Compound & Space group & Functional & E$_{form}$ [eV/atom] \\
\hline
LiCdNp2O8 & C2/m & DFT-r2SCAN & -2.50 \\
La$_{2}$Au$_{2}$Si$_{3}$ & Cmcm & DFT-r2SCAN & -0.76 \\
C11H14O2S & P21 & r2SCAN+rVV10 & -0.17 \\
Sc4NS3 & Cmmm & DFT-r2SCAN & -2.07 \\